formula  symmetry  system  method  work function Φ [eV]
LaNi2As2  P4/nmm  (100) surface, 4.2 Å film  PBEsol  4.0